According to PBEsol + a Boltzmann-Landauer line model, a MnP-type NiSi polycrystalline interconnect with a 1 nm dielectric liner (trench twice as deep as wide, 295 K, diffuse walls, grain length three times the conductor's width) (remark: not checked against measurements; some of the line model's inputs missed their lab checks; the grain boundaries' resistance may not be converged; the grain boundaries' resistance may depend on the cell) has an interconnect line resistance per unit length, trench width 12 nm of 1060 Ω/μm. According to transition-state theory on rev-vdW-DF2//r²SCAN+rVV10, GaCl3 adsorbed on a full inhibitor layer of (dimethylamino)trimethylsilane (bound by SiMe3(NMe2) + H* → SiC3H9* + C2H7N; 2.7 per nm²) on amorphous Al2O3 with 7.2 OH per nm² (1.11 nm² cell) (remark: not checked against measurements; one patch of a glass that a learned potential made; the slab has a lower form; with estimated vibrations) has an Arrhenius activation energy for molecular desorption (250 °C) of 1.08 eV, a common logarithm of k_des in s⁻¹ for the molecularly adsorbed species leaving intact at 150 °C of 5.2, a common logarithm of k_des in s⁻¹ for the molecularly adsorbed species leaving intact at 250 °C of 7.7 and a common logarithm of k_des in s⁻¹ for the molecularly adsorbed species leaving intact at 350 °C of 9.3. According to LDA on r²SCAN+rVV10 geometries, an unsupported w-ZnO(10-10) film (P6_3mc, 6 cation layers) (2 by 1 cell, each surface having taken up 2 NH3 for every 34 Å²) (remark: not checked against measurements) has a surface formation energy (mean of both faces, relative to the crystal and free NH3 at 0 K) of -0.15 J/m², an energy with respect to bulk wurtzite (P63mc) and gas-phase NH3 at 0 K of -26.8 meV per cation and a total-energy change on adsorption per NH3 added to the pristine slab (negative if stabilizing) of -1.349 eV. At the ωB97M-V/SMD//B3LYP-D4 level, HF attack on a Ge(OGeH3)(OH)2-OGeH3 cluster representing GeO2 with Ge–O bond rupture in aqueous medium (3 additional explicit water molecules, 1 M etchant, associative mechanism) (remark: this method missed its lab check) shows a gas-phase electronic component of the free-energy barrier at 25 °C of -38.5 kJ/mol, a solvation contribution to the Gibbs free energy of activation (implicit solvent, 25 °C) of 13.6 kJ/mol, a ΔZPE‡ at 25 °C of 8.7 kJ/mol, a thermal enthalpy term in the activation free energy at 25 °C of -4.1 kJ/mol and a ΔG‡ − ΔH‡ at 25 °C (entropic term, −TΔS‡) of 62.6 kJ/mol. According to LC-ωPBE-D3(BJ)/SMD//B3LYP-D4 with no outer waters, the aqueous conversion of [Zr(C2O4)(OH)3(H2O)]⁻ (distorted octahedral, singlet, ligand bound by 2 carboxyl O) to [Zr(C2O4)(OH)3]⁻ (trigonal bipyramidal, singlet, ligand bound by 2 carboxyl O) (balanced by liquid water; ligand, in any protonation state: oxalate) (remark: not checked against measurements) has a standard ΔG at 25 °C of 12.2 kJ/mol. According to scalar-relativistic r²SCAN, an isolated neutral Ne–Xe atom pair (most stable electronic state found) has a HOMO eigenvalue at an interatomic distance of 0.5 Å of -3.01 eV, a HOMO eigenvalue at an interatomic distance of 0.6 Å of -3.36 eV, a HOMO eigenvalue at an interatomic distance of 0.7 Å of -3.67 eV, a HOMO eigenvalue at an interatomic distance of 0.8 Å of -3.98 eV, a HOMO eigenvalue at an interatomic distance of 0.9 Å of -4.07 eV and a HOMO eigenvalue at an interatomic distance of 1 Å of -4.11 eV. At the ωB97M-V//ωB97X-D3(BJ) level, gaseous RuI(CO) (name: carbonyliodoruthenium) (remark: a ground state's spin is unsure) shows a ΔE_relax (cation, neutral geometry → cation geometry) of -0.59 eV and an anion relaxation energy (E_relaxed − E_neutral geometry) of -0.17 eV. According to r²SCAN-D4//PBE0-D3(BJ), the gas-phase reaction ReO3H → ReO3 + H (remark: not checked against measurements) has a bond dissociation enthalpy at 298 K of 336.8 kJ/mol. According to HSE06 (relaxed in HSE06), chlorine substituting for oxygen in amorphous indium gallium zinc oxide (In:Ga:Zn = 3:2:1) (site average, EF at the conduction-band edge, referenced to ½Cl2 and ½O2) (remark: a learned potential made the glass; not checked against measurements) has a defect formation energy E^f[X^q] for q = +1 of 1.82 eV. According to HSE06 hybrid DFT, substitutional silver in Si (elemental silicon) has a maximum stable charge state of 1 e and a lowest stable charge state q of -1 e. At the DD-PBE0 on HSE06 geometries level, a gallium vacancy paired with a phosphorus vacancy in GaP (gallium monophosphide) (charge +1, spin 1/2, about Cs symmetry, nucleus: P with 4 Ga at 2.36 to 2.38 Å, 3.86 Å from the atom with the most spin, mean of 2 alike) shows a Voronoi spin population of the atom of 0.044 electrons. At the LAK ΔSCF on r²SCAN geometries level, an O atom (of a hydroxyl; neighbours In at 2.18 Å (which has 5 O), In at 2.28 Å (6 O), In at 2.38 Å (5 O); H at 0.977 Å; 0.98 Å from the defect) at interstitial H (charge +1; as a hydroxyl; nearest metals In at 2.6 Å, Ga at 2.6 Å, In at 2.7 Å, Ga at 2.8 Å and In at 2.8 Å) in amorphous indium gallium zinc oxide with an atomic ratio of In:Ga:Zn = 2:1:1 (remark: a learned potential made the glass; without the cell's charged background, about 0.2 eV higher per unit of positive charge) shows a XPS chemical shift ΔEb of the O 1s level relative to its mean in the defect-free film of 1.92 eV. According to HSE06 hybrid DFT, O vacancy in the vicinity of the a-SiO2/a-Al2O3 interface (at a depth of 4.4 Å in amorphous Al2O3 from interface 1, 3-fold coordinated by Al) (remark: one site in one model; a metastable level; includes a wider rearrangement of the stack; this method missed its lab check; includes rebonding) has a charge transition level above the a-Al2O3 VBM for +1 → 0, at the fixed geometry of the initial charge state of 5.43 eV, a structural relaxation energy after vertical charging, q = +1 to q = 0 of 1.99 eV, a charge transition level above the a-Al2O3 VBM for 0 → +1, at the fixed geometry of the initial charge state of 0.68 eV, a structural relaxation energy after vertical charging, q = 0 to q = +1 of 2.75 eV and a ΔQ (+1/0) of 19.2 amu^½ Å. At the HSE06 (relaxed in HSE06) level, interstitial O in amorphous In-Ga-Zn oxide (In:Ga:Zn = 1:1:2) (at a site where it rests at charge 0 as a peroxide ion, with O bonded to In at 2.17 Å, Zn at 2.25 Å, In at 2.31 Å, and O bonded to Zn at 1.95 Å, In at 2.12 Å, Fermi level at the conduction band minimum, against ½O2) (remark: a learned potential made the glass; not checked against measurements, and a related check on crystals missed; one site in one model) shows a defect formation energy E^f[X^q] for q = 0 of 1.05 eV and a defect formation energy E^f[X^q] for q = -2 of -1.39 eV. According to LAK, beta1-NiZn (remark: not checked against measurements) has a total Fermi surface area, summed over both spins of 30.7 Å⁻², a mean Fermi velocity vF of 8.34 ×10⁵ m/s and a density of states at the Fermi level of 0.269 states/(eV atom). According to r²SCAN (VASP), Ti replacing Ge at the coherent twin interface with (111) twin plane in Ge (germanium) (Fd-3m) (charge q = 0, vs. the same site in the bulk crystal) (remark: not checked against measurements) has a segregation energy in a hexagonally stacked layer 1.2 Å from the fault centre of -0.110 eV, an E_site at d = 2.1 Å from the fault center (cubic layer) of -0.061 eV, an E_site at d = 4.5 Å from the fault center (cubic layer) of -0.011 eV and an E_site at d = 5.3 Å from the fault center (cubic layer) of 0.006 eV. At the HSE06-D3(BJ)//r²SCAN+rVV10 with a CCSD(T) cluster correction level, the etch step (*O)3SiF + H2O(g) + H2O(g) → (*O)2SiF(OH) + *OH + H2O(g) (H2O breaking the Si-O back bond, with a second H2O as the proton's relay) on SiO2(101) surface in the α-cristobalite phase with a silanol number of 4.9 OH/nm² (single silanols) (simulation cell of 1.63 nm²) (remark: r2SCAN+rVV10 missed its lab check on barriers; a better way to the gas may need less) shows a largest forward energy span between any two states of the reaction profile, including desorption of 1.60 eV. According to r²SCAN + transition-state theory with r²SCAN vibrations, Os2Al3 (I4/mmm) (stoichiometric compound) (remark: this method missed its lab check on diffusion in compounds; a lower path may exist; uses lower magnetic states in which it wasn't relaxed) has an Ea of the formula-unit net-transport diffusivity (not tracer) at 300 °C, ∥ c of 5.84 eV, a log10 of the mass-transport (not tracer) diffusion coefficient of whole formula units in cm²/s at 100 °C along the c axis of -80.0, a log10 of the mass-transport (not tracer) diffusion coefficient of whole formula units in cm²/s at 300 °C along the c axis of -52.4, a log10 of the mass-transport (not tracer) diffusion coefficient of whole formula units in cm²/s at 400 °C along the c axis of -44.8, a pre-exponential factor of the net-transport (non-tracer) diffusion coefficient of whole formula units along the c axis of 0.1 cm²/s and a diffusional activation volume, net transport of stoichiometric formula units rather than tracer, c direction of 1.12 atomic volumes. According to scalar-relativistic r²SCAN, an isolated neutral Al–Hf atom pair (lowest-energy spin-unrestricted solution found) has a number of excess majority-spin electrons at a distance of 0.25 Å of 3, a number of excess majority-spin electrons at a distance of 0.3 Å of 1, a number of excess majority-spin electrons at a distance of 0.35 Å of 3, a number of excess majority-spin electrons at a distance of 0.4 Å of 3, a number of excess majority-spin electrons at a distance of 0.45 Å of 3 and a number of excess majority-spin electrons at a distance of 0.5 Å of 3. According to r²SCAN ΔSCF on r²SCAN+rVV10 geometries, an N atom (bonded to H and 2 Si) of intact adsorbed SiMe3(NHSiMe3) on bare Ru(0001) (coverage 0.99 per nm²) (remark: its lab check passed, but had no case like this; at best metastable, as a reacted form is lower) has a N 1s core-electron binding energy (CEBE) from EF on a scale anchored to one measured line of 397.43 eV. According to r2SCAN meta-GGA, InAs (F-43m) with Cd on 1.56% of the In sites (2.8×10²⁰ cm⁻³) (periodic array of neutral dopants, at the undoped r2SCAN+rVV10 lattice, site symmetry -43m) (remark: not checked against measurements) has a mean bond distance between the cadmium atom and its first neighbours of 2.620 Å, an off-site displacement of the cadmium atom of 0.00 Å and a mean NN distance dNN of the replaced atom (undoped host) of 2.634 Å. According to scalar-relativistic ωB97M-V, an isolated neutral Be–Ta atom pair (lowest electronic state found, head-on collision, vs. center-of-mass energy) (remark: not checked against measurements; lacks spin-orbit coupling, which matters here) has a r_min at 1 eV of 1.841 Å, a r_min at 3 eV of 1.615 Å, a r_min at 10 eV of 1.304 Å, a r_min at 30 eV of 1.042 Å and a r_min at 100 eV of 0.792 Å. According to r2SCAN meta-GGA, NiAl (CsCl prototype), Σ3 (111)[1-10] symmetric tilt grain boundary, Si on Ni site (one Ni atom replaced by solute per 0.57 nm² of GB, 2.6 Å from the boundary plane) (remark: not checked against measurements) has a segregation energy E_seg (zero: solute substituting in bulk NiAl, negative: bound) of -0.53 eV. At the HSE06 on r²SCAN geometries level, an O atom (bonded to 1 Ga and 3 Zn; 3.54 Å from the defect) at an O vacancy holding one H (charge -1; as H on metal; the missing O was bonded to 1 In and 2 Ga; nearest metals Ga at 1.8 Å, Ga at 2.0 Å, Ga at 2.8 Å, In at 3.0 Å and Zn at 3.3 Å) in amorphous In-Ga-Zn oxide (In:Ga:Zn = 1:3:2) (remark: such values missed their lab check; a learned potential made the glass; metals trap two of the electrons, and in HSE06 such forms are almost never as stable as charge +1; includes a lasting rearrangement of the glass) shows a ¹⁷O quadrupole coupling constant (C_Q) of 3.02 MHz.